First-principles data

the Na-Cd-Pb compound NaCdPb (space group P-62m) was studied in r²SCAN, where its volume equals 26.2 Å³ per atom.
Within r²SCAN, ThNi2Be2 (space group I4/mmm) is found to have a volume of 13.9 Å³ per atom.